Computed values

DFT (r2SCAN) predicts that an O atom (neighbours Ga at 1.85 Å (which has 4 O), Ga at 1.88 Å (3 O), Ga at 1.90 Å (5 O); 5.4 Å from the defect) at an O vacancy holding one H (charge 0; as H on metal; the missing O was bonded to 3 Ga; nearest metals Ga at 2.0 Å, Ga at 2.1 Å, Ga at 2.1 Å, Ga at 3.0 Å and Ga at 3.2 Å) in am-Ga2O3 (remark: a learned potential made the glass; this form is never the stable one in HSE06) has a local s spin magnetization inside the PAW sphere of 0.005 electrons and a p contribution to the atom's net spin in its projector augmented-wave (PAW) sphere of 0.049 electrons.

r2SCAN on HSE06 geometries predicts that the Mg_Si-Mg_Si associate in 4H-SiC (4H polytype, charge +1, spin 5/2, on the hexagonal site of Si and the quasi-cubic site of Si, about Cs symmetry, nucleus: Si with 4 C at 1.84 to 1.88 Å, 3.89 Å from the atom with the most spin, mean of 2 alike) (remark: the isotropic part lacks core polarization) has a ²⁹Si Fermi contact term of 9.53 MHz and an anisotropic HF interaction constant b for ²⁹Si (defined by A∥ = a + 2b) of -0.18 MHz.

G0W0@ωB97X-D3(BJ)//ωB97X-D3(BJ) predicts that gaseous W(vtms)(CO)4 (name: tetracarbonyl(vinyltrimethylsilane)tungsten) (remark: not checked against measurements) has a binding energy of the occupied level numbered 7 from the HOMO, degenerate sets counted once of 13.8 eV, a binding energy of the occupied level numbered 8 from the HOMO, degenerate sets counted once of 13.9 eV, a binding energy of the occupied level numbered 9 from the HOMO, degenerate sets counted once of 13.9 eV, a binding energy of the occupied level numbered 10 from the HOMO, degenerate sets counted once of 14.4 eV, a binding energy of the occupied level numbered 11 from the HOMO, degenerate sets counted once of 14.5 eV and a binding energy of the occupied level numbered 12 from the HOMO, degenerate sets counted once of 14.6 eV.

harmonic transition-state theory on optB88-vdW//rev-vdW-DF2 gives the surface reaction Ta(CH3)3Cl2_ad → Ta(CH2)(CH3)2Cl2_ad + H_ad on Si-terminated TaSi2(10-12) in the presence of 6.5 coadsorbed I per nm² (1.53 nm² of surface per periodic cell) (remark: the same calculation in rev-vdW-DF2 missed its lab check on clean surfaces' barriers; the surface itself rearranges; an adsorbed state may be short-lived; the layer rearranges into a higher form than its reference, and a lower one may exist; the search may have missed a lower arrangement of the layer; may be too fast, as any rise to the separated fragments isn't counted) a log10 of the rate constant of the forward reaction in s⁻¹ at 200 °C of -14.2, a log10 of the rate constant of the forward reaction in s⁻¹ at 300 °C of -9.9 and a log10 of the rate constant of the forward reaction in s⁻¹ at 400 °C of -6.9.

r2SCAN-D4//ωB97X-D3(BJ) gives the reactant complex of the gas-phase ligand exchange Ta((CH3)3CN)(N(CH3)2)3 + BH3 → TaH((CH3)3CN)(N(CH3)2)2 + BH2N(CH3)2 (singlet spin state) (remark: not checked against measurements) a relative enthalpy at 298 K (vs. separated reactants) of -179.3 kJ mol⁻¹.

DFT (r2SCAN) gives the B_Ga-V_Ga associate in GaN (charge -2, C1 symmetry, atom: the defect's B, with 4 N as neighbours) (remark: the defect has a further local mode, which wasn't calculated) an Einstein frequency along the stiffest axis (all other atoms fixed) of 687 cm^-1, a second-highest vibrational wavenumber from the single-atom partial Hessian (all other atoms frozen) of 629 cm^-1 and a ν̃_E (softest axis, all other atoms fixed) of 583 cm^-1.

DFT (r2SCAN) predicts that bulk GaSb (F-43m) in which 1.56% of the antimony sites are occupied by carbon (impurity density 2.7×10²⁰ cm⁻³) (ordered doping with neutral centers, lattice parameters constrained to undoped r2SCAN+rVV10 values, excluding spin-orbit coupling) (remark: not checked against measurements) has an E_V(doped) − E_V(undoped) with the host cores aligned of 0.003 eV, a spectral weight P_Km(k) of the valence band edge state of 98 %, a percentage contribution of carbon to the valence band maximum (VBM) of 0.6 %, a shift of the conduction band minimum on doping, referenced to the host atomic cores of -0.101 eV, a spectral weight P_Km(k) of the conduction band edge state of 92 % and a carbon character of the conduction band edge of 2.4 %.

optB86b-vdW predicts that a bilayer of α-In2Se3-type In2Te3 (fourfold side down) sliding from AbBcA BaAcB to AbBcA CbBaC stacking (sites labeled bottom to top, uppercase for anions and lowercase for cations) (remark: not checked against measurements; rough, as the gap is nearly or fully closed; a layer's own planes slip at some shifts, so it may keep its form only by symmetry; sensitive to the choice of valence shells) has an interlayer binding energy (in AbBcA CbBaC stacking) of 20.02 meV/Å² and a peak interlayer shear stress (out of AbBcA CbBaC stacking) of 403 MPa.